{"compound": "Ba3Sc2O6", "space_group": "I4/mmm", "method": "r2SCAN meta-GGA", "G [GPa]": 49, "Young modulus [GPa]": 126}
{"compound": "barium copper silicide BaCu6Si2", "space_group": "No. 63", "system": "(041) face", "method": "r2SCAN meta-GGA", "γ_surf [J/m^2]": 1.2}
{"compound": "TlPt2Se3", "space_group": "P-3m1", "system": "(0001) surface", "method": "r2SCAN+rVV10", "ionization energy [eV]": 5.1}
{"compound": "V4SiSb2", "space_group": "No. 140", "method": "r2SCAN meta-GGA", "net magnetic moment μ [μB/atom]": 0.0}
{"compound": "ilmenite-type MgGeO3", "method": "r2SCAN+rVV10", "net magnetic moment μ [μB/atom]": 0.0}
{"compound": "RbBaZrNbO6", "space_group": "No. 131", "method": "a fit to the RPA's screening (on r2SCAN's bands)", "screening parameter [Å⁻¹]": 1.40}
{"compound": "RbCaAs", "space_group": "P4/nmm", "method": "r2SCAN+rVV10", "atomic volume [Å^3/atom]": 34}
{"compound": "Ti5Ta3Al2B8C2", "space_group": "No. 194", "method": "r2SCAN meta-GGA", "bulk modulus [GPa]": 222}
{"compound": "intermetallic MgZrCo4", "space_group": "No. 216", "system": "(211) face", "method": "r2SCAN meta-GGA", "γ_surf [J/m^2]": 2.2}
{"compound": "hafnium indium nitride Hf2In2N", "space_group": "No. 194", "method": "r2SCAN meta-GGA", "calculated density [g/cm³]": 10.68, "crystal binding energy relative to isolated atoms [eV atom⁻¹]": 5.36, "electronic DOS g(E_F) [per eV per atom]": 0.378}
{"compound": "intermetallic Ta4Co3Au2", "space_group": "No. 140", "system": "(100) face", "method": "r2SCAN meta-GGA", "γ_surf [J/m^2]": 2.2}
{"compound": "Be4Se3S", "space_group": "I-42m", "system": "As on Se's site", "method": "the study of a defect (r2SCAN, against HSE06's band edges, with one trapped carrier's self-interaction removed)", "E_form (mid-gap Fermi level, growth conditions favoring the defect) [eV]": 0.71}